Task: estimate the r²SCAN+rVV10 result for one Ca atom on free-standing monolayer 1H-MoSe2 with a vacancy of one Mo and three of its Se neighbours (cut from the upper face) (where it lands from above) (remark: this method missed its lab check).
Answer: Δz from the sheet mid-plane (positive upward) 1.00 Å

Q: What does r²SCAN+rVV10 give for one strontium atom on an unsupported 1T-phase HfS2 monolayer with one sulfur vacancy on the upper side (at the energy maximum along the penetration reaction coordinate) (remark: the path didn't fully converge)?
A: The Δz from the sheet mid-plane (positive upward) is 1.77 Å, the Bader effective charge of Sr, positive for electron loss is 1.56 e, the m_Hirshfeld(Sr) is 0.01 μ_B, the total spin moment of the cell is 0.0 μ_B, the minimum Sr–S distance is 2.85 Å and the minimum Sr–Hf distance is 3.35 Å.

Q: What does r²SCAN+rVV10 give for one Pb atom on suspended single-layer h-BN with a 21.8° tilt GB made of 5-7 rings, N-N bonded (adsorption site on approach from below) (remark: this method missed its lab check)?
A: The Δz from the sheet mid-plane (positive upward) is -2.22 Å.

Q: What does r²SCAN+rVV10 give for one Re atom on unsupported monolayer hexagonal BN containing a Stone-Wales defect (at the energy maximum along the penetration reaction coordinate)?
A: The Δz from the sheet mid-plane (positive upward) is -0.21 Å, the Bader effective charge of Re, positive for electron loss is 0.59 e, the m_Hirshfeld(Re) is 0.56 μ_B, the total spin moment of the cell is 1 μ_B, the minimum Re–N distance is 1.94 Å and the minimum Re–B distance is 1.96 Å.

Task: estimate the r²SCAN+rVV10 result for one Sr atom on free-standing monolayer 1T-PtS2 with one S vacancy in the upper face (where it lands from below) (remark: this method missed its lab check).
Answer: Δz from the sheet mid-plane (positive upward) -2.95 Å

Q: What does r²SCAN+rVV10 give for one vanadium atom on an unsupported 1T-phase PtS2 monolayer with one sulfur vacancy on the upper side (adsorption site on approach from below) (remark: this method missed its lab check)?
A: The Δz from the sheet mid-plane (positive upward) is -2.40 Å.

Task: estimate the r²SCAN+rVV10 result for one Re atom on free-standing monolayer 1H-WSe2 with one Se vacancy in the upper face (where it lands from above) (remark: this method missed its lab check).
Answer: Δz from the sheet mid-plane (positive upward) 1.78 Å

Q: What does r²SCAN+rVV10 give for lone Re adatom on a suspended 1T-PtSe2 sheet, one layer thick, with a single Pt vacancy (at the preferred binding site) (remark: a much deeper state that heals the lattice may be missing; a lower state that displaces an atom of the sheet isn't counted)?
A: The Δz from the sheet mid-plane (positive upward) is 0.76 Å, the Bader effective charge of Re, positive for electron loss is 0.93 e, the m_Hirshfeld(Re) is 0.68 μ_B, the total spin moment of the cell is 1 μ_B and the minimum Re–Se distance is 2.35 Å.

Q: What does r²SCAN+rVV10 give for one tungsten atom on an unsupported 1T-phase HfS2 monolayer with one sulfur vacancy on the upper side (at the preferred binding site)?
A: The Δz from the sheet mid-plane (positive upward) is -1.78 Å, the Bader effective charge of W, positive for electron loss is 0.32 e, the m_Hirshfeld(W) is 1.00 μ_B, the total spin moment of the cell is 2 μ_B, the minimum W–S distance is 2.31 Å and the minimum W–Hf distance is 2.80 Å.

Q: What does r²SCAN+rVV10 give for single Ca atom on free-standing monolayer 1H-WSe2 with a V_WSe3 vacancy complex (one W and three neighbouring Se, cut from the upper face) (at the preferred binding site)?
A: The Δz from the sheet mid-plane (positive upward) is 0.74 Å, the Bader effective charge of Ca, positive for electron loss is 1.42 e, the m_Hirshfeld(Ca) is 0.00 μ_B, the total spin moment of the cell is 0.0 μ_B, the minimum Ca–Se distance is 2.97 Å and the minimum Ca–W distance is 3.44 Å.

Task: estimate the r²SCAN+rVV10 result for one Cd atom on unsupported monolayer hexagonal BN containing a Stone-Wales defect (landing site when arriving from above) (remark: this method missed its lab check; the atom heals the defect).
Answer: Δz from the sheet mid-plane (positive upward) 3.30 Å

Task: estimate the r²SCAN+rVV10 result for one lead atom on an unsupported 1T-phase SnS2 monolayer with one sulfur vacancy on the upper side (adsorption site on approach from below) (remark: this method missed its lab check).
Answer: Δz from the sheet mid-plane (positive upward) -3.39 Å

Task: estimate the r²SCAN+rVV10 result for one zirconium atom on an unsupported 1T-phase PtS2 monolayer with one sulfur vacancy on the upper side (adsorption site on approach from below) (remark: this method missed its lab check).
Answer: Δz from the sheet mid-plane (positive upward) -2.32 Å